{"compound": "HCl-covered GaN(101̄0) (1.0 HCl/nm², initially bare)", "system": "A = 0.99 nm² per surface cell", "method": "r²SCAN+rVV10", "remark": "from a provisional projection", "arithmetic mean of the Cl-Ga ICOHP over added Cl atoms bonded to 1 Ga [eV]": -6.99, "mean Cl-Ga bond order (ICOBI) for added Cl bonded to 1 Ga": 0.87}
{"compound": "originally adsorbate-free amorphous InGaZnO₄ following oxygen-to-chlorine exchange (7.7 O removed per nm², 2 Cl added per O removed)", "system": "A = 1.16 nm² per surface cell", "method": "r²SCAN+rVV10", "remark": "a rebuilt layer, which a real surface needn't reach; from a provisional projection; one patch of a glass that a learned potential made", "arithmetic mean of the Cl-Ga ICOHP over added Cl atoms bonded to 1 Ga [eV]": -7.39, "mean Cl-Ga bond order (ICOBI) for added Cl bonded to 1 Ga": 0.96}
{"compound": "hydroxylated β-Ga₂O₃(010) (5.8 terminal and 5.8 bridging OH/nm²) after adsorption of 2.9 HCl/nm²", "system": "A = 1.37 nm² per surface cell", "method": "r²SCAN+rVV10", "remark": "from a provisional projection", "arithmetic mean of the Cl-Ga ICOHP over added Cl atoms bonded to 1 Ga [eV]": -5.68, "mean Cl-Ga bond order (ICOBI) for added Cl bonded to 1 Ga": 0.68}
{"compound": "initially unpassivated GaAs(110) with chlorine adsorbed to an areal density of 4.4 atoms/nm²", "system": "A = 1.35 nm² per surface cell", "method": "r²SCAN+rVV10", "remark": "a rebuilt layer, which a real surface needn't reach; from a provisional projection", "arithmetic mean of the Cl-Ga ICOHP over added Cl atoms bonded to 1 Ga [eV]": -6.40, "mean Cl-Ga bond order (ICOBI) for added Cl bonded to 1 Ga": 0.87}